* the aqueous cleavage of the Zr-O bond of Zr(OH)3-OZr(OH)3 (a cluster model of ZrO2) by HF with H3O⁺, 3 further explicit waters, etchant at 1 mol/L, its parts already together, a path on which the metal first binds the new group: PBE0-D3(BJ)/SMD//B3LYP-D4 (remark: this method missed its lab check; includes the metal's uptake of water; the metal may hold too few waters; forms with a further bridge, which can be much lower, were left out) ΔG for forming the first intermediate, with the bond unbroken and a new non-water ligand on the metal, from the separate reactants at 25 °C -141.3 kJ mol⁻¹, free energy of the second transition state (2 hydrogen transfers) with respect to the isolated reactants at 25 °C -104.7 kJ mol⁻¹, ΔG(IM2) relative to isolated reactants (bond unbroken, new metal-bound group other than H₂O, T = 25 °C) -145.0 kJ mol⁻¹, ΔG(TS3, Zr–O cleavage) vs. separated reactants at 25 °C -102.3 kJ mol⁻¹
* aqueous cleavage of the Si-Si bond of SiF3-SiH2PH2 (a cluster model of phosphorus-doped silicon) by F⁻, with 3 extra explicit water molecules and 1 M etchant, via an associative route: r2SCAN-D4/SMD//B3LYP-D4 (remark: this method missed its lab check) free-energy difference at 25 °C (first intermediate, an adduct, minus separated reactants) -23.9 kJ mol⁻¹, Gibbs free energy of TS2 (Si–O bond formation) relative to the separated reactants at 25 °C -6.4 kJ mol⁻¹, ΔG of the second intermediate vs. separated reactants (adduct, 25 °C) -9.4 kJ mol⁻¹, Gibbs energy of the third transition state relative to the separated reactants (Si-Si breaks and 2 H transfers, 25 °C) 37.5 kJ/mol, product-complex free energy at 25 °C, referenced to the free reactants -132.6 kJ mol⁻¹